Within r2SCAN with spin–orbit coupling, Rb3AgTe2 in R-3c, #167 is found to have a valence-band spin splitting Δ_v of 0.00 meV, a coefficient α of the SOC-induced valence-band spin splitting of 0.00 eV Å, a magnitude of the conduction-band spin splitting of 0.00 meV and a conduction-band spin-splitting coefficient α of 0.00 eV Å.

Bi2AlS4I in C2/m, #12 was studied in r2SCAN with spin–orbit coupling, where its valence-band spin splitting Δ_v equals 0.00 meV, its coefficient α of the SOC-induced valence-band spin splitting equals 0.00 eV Å, its magnitude of the conduction-band spin splitting equals 0.00 meV and its conduction-band spin-splitting coefficient α equals 0.00 eV Å.

Li2TlSbCl6 in R-3, #148 was studied in r2SCAN with spin–orbit coupling, where its valence-band spin splitting Δ_v equals 0.00 meV, its coefficient α of the SOC-induced valence-band spin splitting equals 0.00 eV Å, its magnitude of the conduction-band spin splitting equals 0.00 meV and its conduction-band spin-splitting coefficient α equals 0.00 eV Å.

Within r2SCAN with spin–orbit coupling, RbTlPdCl4 in Pmmm, #47 is found to have a valence-band spin splitting Δ_v of 0.00 meV, a coefficient α of the SOC-induced valence-band spin splitting of 0.00 eV Å, a magnitude of the conduction-band spin splitting of 0.00 meV and a conduction-band spin-splitting coefficient α of 0.00 eV Å.

potassium lutetium double phosphate (K3Lu(PO4)2) in P21/m, #11 was studied in r2SCAN with spin–orbit coupling, where its valence-band spin splitting Δ_v equals 0.00 meV, its coefficient α of the SOC-induced valence-band spin splitting equals 0.00 eV Å, its magnitude of the conduction-band spin splitting equals 0.00 meV and its conduction-band spin-splitting coefficient α equals 0.00 eV Å.

Within r2SCAN with spin–orbit coupling, SrPdPt2O6 in Cmmm, #65 is found to have a valence-band spin splitting Δ_v of 0.00 meV, a coefficient α of the SOC-induced valence-band spin splitting of 0.00 eV Å, a magnitude of the conduction-band spin splitting of 0.00 meV and a conduction-band spin-splitting coefficient α of 0.00 eV Å.

BaScF5 in C2/c was studied in r2SCAN with spin–orbit coupling, where its valence-band spin splitting Δ_v equals 0.00 meV, its coefficient α of the SOC-induced valence-band spin splitting equals 0.00 eV Å, its magnitude of the conduction-band spin splitting equals 0.00 meV and its conduction-band spin-splitting coefficient α equals 0.00 eV Å.

Within r2SCAN with spin–orbit coupling, C10H8O4 in P-1, #2 is found to have a valence-band spin splitting Δ_v of 0.00 meV, a coefficient α of the SOC-induced valence-band spin splitting of 0.00 eV Å, a magnitude of the conduction-band spin splitting of 0.00 meV and a conduction-band spin-splitting coefficient α of 0.00 eV Å.

Within r2SCAN with spin–orbit coupling, LaCuSnTeSe2 in Cmcm, #63 is found to have a valence-band spin splitting Δ_v of 0.00 meV, a coefficient α of the SOC-induced valence-band spin splitting of 0.00 eV Å, a magnitude of the conduction-band spin splitting of 0.00 meV and a conduction-band spin-splitting coefficient α of 0.00 eV Å.

Within r2SCAN with spin–orbit coupling, RbGaAl2Cl8 in R-3, #148 is found to have a valence-band spin splitting Δ_v of 0.00 meV, a coefficient α of the SOC-induced valence-band spin splitting of 0.00 eV Å, a magnitude of the conduction-band spin splitting of 0.00 meV and a conduction-band spin-splitting coefficient α of 0.00 eV Å.

H2BOF3·H2O in P21/c, #14 was studied in r2SCAN with spin–orbit coupling, where its valence-band spin splitting Δ_v equals 0.00 meV, its coefficient α of the SOC-induced valence-band spin splitting equals 0.00 eV Å, its magnitude of the conduction-band spin splitting equals 0.00 meV and its conduction-band spin-splitting coefficient α equals 0.00 eV Å.

Within r2SCAN with spin–orbit coupling, Sr(AsF6)2 in I-42d is found to have a valence-band spin splitting Δ_v of 0.00 meV and a magnitude of the conduction-band spin splitting of 0.00 meV.

Zr2Ni2GaBi in I-42d, #122 was studied in r2SCAN with spin–orbit coupling, where its valence-band spin splitting Δ_v equals 0.00 meV, its magnitude of the conduction-band spin splitting equals 12 meV and its conduction-band spin-splitting coefficient α equals 0.29 eV Å.

Within r2SCAN with spin–orbit coupling, Tl2ZnSnCl6 in P1 is found to have a valence-band spin splitting Δ_v of 4 meV, a coefficient α of the SOC-induced valence-band spin splitting of 0.14 eV Å and a magnitude of the conduction-band spin splitting of 160 meV.

Within r2SCAN with spin–orbit coupling, Rb2TeS4 in C2/m, #12 is found to have a valence-band spin splitting Δ_v of 0.00 meV, a coefficient α of the SOC-induced valence-band spin splitting of 0.00 eV Å, a magnitude of the conduction-band spin splitting of 0.00 meV and a conduction-band spin-splitting coefficient α of 0.00 eV Å.

Within r2SCAN with spin–orbit coupling, CaMgTi2O6 in C2/c, #15 is found to have a valence-band spin splitting Δ_v of 0.00 meV, a coefficient α of the SOC-induced valence-band spin splitting of 0.00 eV Å, a magnitude of the conduction-band spin splitting of 0.00 meV and a conduction-band spin-splitting coefficient α of 0.00 eV Å.

Ba(NH3)2Br2 in R-3m was studied in r2SCAN with spin–orbit coupling, where its valence-band spin splitting Δ_v equals 0.00 meV, its coefficient α of the SOC-induced valence-band spin splitting equals 0.00 eV Å, its magnitude of the conduction-band spin splitting equals 0.00 meV and its conduction-band spin-splitting coefficient α equals 0.00 eV Å.

BAsO3 in P-1, #2 was studied in r2SCAN with spin–orbit coupling, where its valence-band spin splitting Δ_v equals 0.00 meV, its coefficient α of the SOC-induced valence-band spin splitting equals 0.00 eV Å, its magnitude of the conduction-band spin splitting equals 0.00 meV and its conduction-band spin-splitting coefficient α equals 0.00 eV Å.

Tl2HfI4Cl2 in C2/m, #12 was studied in r2SCAN with spin–orbit coupling, where its valence-band spin splitting Δ_v equals 0.00 meV, its coefficient α of the SOC-induced valence-band spin splitting equals 0.00 eV Å, its magnitude of the conduction-band spin splitting equals 0.00 meV and its conduction-band spin-splitting coefficient α equals 0.00 eV Å.

InPSe3S in P1, #1 was studied in r2SCAN with spin–orbit coupling, where its valence-band spin splitting Δ_v equals 3 meV, its coefficient α of the SOC-induced valence-band spin splitting equals 0.15 eV Å, its magnitude of the conduction-band spin splitting equals 0.00 meV and its conduction-band spin-splitting coefficient α equals 0.10 eV Å.

C12H10Cl2N6S2Zn in C2/c was studied in r2SCAN with spin–orbit coupling, where its valence-band spin splitting Δ_v equals 0.00 meV, its coefficient α of the SOC-induced valence-band spin splitting equals 0.00 eV Å, its magnitude of the conduction-band spin splitting equals 0.00 meV and its conduction-band spin-splitting coefficient α equals 0.00 eV Å.

AgAlSiS4 in I-4, #82 was studied in r2SCAN with spin–orbit coupling, where its valence-band spin splitting Δ_v equals 36 meV and its magnitude of the conduction-band spin splitting equals 0.00 meV.

Within r2SCAN with spin–orbit coupling, zinc telluride (ZnTe) in P63mc, #186 is found to have a valence-band spin splitting Δ_v of 0.00 meV and a magnitude of the conduction-band spin splitting of 0.00 meV.

Within r2SCAN with spin–orbit coupling, TlZrPS5 in P-1, #2 is found to have a valence-band spin splitting Δ_v of 0.00 meV, a coefficient α of the SOC-induced valence-band spin splitting of 0.00 eV Å, a magnitude of the conduction-band spin splitting of 0.00 meV and a conduction-band spin-splitting coefficient α of 0.00 eV Å.

C22H20F12HgN4P2 in P-1 was studied in r2SCAN with spin–orbit coupling, where its valence-band spin splitting Δ_v equals 0.00 meV, its coefficient α of the SOC-induced valence-band spin splitting equals 0.00 eV Å, its magnitude of the conduction-band spin splitting equals 0.00 meV and its conduction-band spin-splitting coefficient α equals 0.00 eV Å.

Within r2SCAN with spin–orbit coupling, Cs3NaAg2H6 in P-3m1 is found to have a valence-band spin splitting Δ_v of 0.00 meV, a coefficient α of the SOC-induced valence-band spin splitting of 0.00 eV Å, a magnitude of the conduction-band spin splitting of 0.00 meV and a conduction-band spin-splitting coefficient α of 0.00 eV Å.

Within r2SCAN with spin–orbit coupling, sodium chlorate (NaClO3) in P213, #198 is found to have a valence-band spin splitting Δ_v of 3 meV and a magnitude of the conduction-band spin splitting of 13 meV.

Fr2RbGaF6 in Fm-3m, #225 was studied in r2SCAN with spin–orbit coupling, where its valence-band spin splitting Δ_v equals 0.00 meV, its coefficient α of the SOC-induced valence-band spin splitting equals 0.00 eV Å, its magnitude of the conduction-band spin splitting equals 0.00 meV and its conduction-band spin-splitting coefficient α equals 0.00 eV Å.

Within r2SCAN with spin–orbit coupling, Na2CeMgS4 in P2/m is found to have a valence-band spin splitting Δ_v of 0.00 meV, a coefficient α of the SOC-induced valence-band spin splitting of 0.00 eV Å, a magnitude of the conduction-band spin splitting of 0.00 meV and a conduction-band spin-splitting coefficient α of 0.00 eV Å.

Within r2SCAN with spin–orbit coupling, barium chlorophosphate (Ba5(PO4)3Cl) in P63/m, #176 is found to have a valence-band spin splitting Δ_v of 0.00 meV, a coefficient α of the SOC-induced valence-band spin splitting of 0.00 eV Å, a magnitude of the conduction-band spin splitting of 0.00 meV and a conduction-band spin-splitting coefficient α of 0.00 eV Å.

SrCaAuAs in F-43m was studied in r2SCAN with spin–orbit coupling, where its valence-band spin splitting Δ_v equals 0.00 meV, its coefficient α of the SOC-induced valence-band spin splitting equals 0.38 eV Å, its magnitude of the conduction-band spin splitting equals 31 meV and its conduction-band spin-splitting coefficient α equals 1.1 eV Å.

C7H8N4S in P21, #4 was studied in r2SCAN with spin–orbit coupling, where its valence-band spin splitting Δ_v equals 0.00 meV and its magnitude of the conduction-band spin splitting equals 1 meV.